Computed values

r2SCAN molecular dynamics predicts that the recoil ejection of SiO(CH3) from the surface of tetragonal α-cristobalite SiO2(101) with a surface OCH3 coverage of 4.9 per nm² (kick along the outward normal to the group SiO(CH3) as a whole, which has 3 Si-O bonds to the surface and whose Si lies 3.33 Å below the highest atom, 1.63 nm² cell at 0 K, one trajectory after a recoil of 31.68 eV) has a maximum pull-back force F_max(SiO(CH3)) of 12.26 eV/Å, an outward z-displacement of SiO(CH3) at the point of maximum force of 1.01 Å, a SiO(CH3) exit angle relative to the normal as it clears the surface of 16 degrees, an E_trans,∥(SiO(CH3)) on clearing the surface of 0.65 eV, a rovibrational kinetic energy of SiO(CH3) as it clears the surface of 2.38 eV and an E_k(slab) when the SiO(CH3) gets clear of the surface of 1.54 eV.